Simulation summary

Q: What does LDA give for Sr4Al6O12S [I-43m] (remark: doubtful: it includes the strain energy of another functional's geometry)?
A: The E_f is -3.2 eV atom⁻¹.

Task: estimate the HSE result for NbIrPb [No. 216].
Answer: mass density 13.35 g/cm^3, ⟨d_NN⟩ 2.709 Å, cell length a 6.257 Å and average Pb-site bond length (4 nearest neighbors) 2.709 Å

Q: What does GGA-PBEsol give for Ag5BiO5 [C2/m]?
A: The average volume per atom is 14 A^3/atom.

Task: estimate the r2SCAN+D3(BJ) result for Hf2Zr2S7Se [No. 156] (uniaxial strain ∥ [0001]: +1%).
Answer: CBM effective mass 0.69 m_0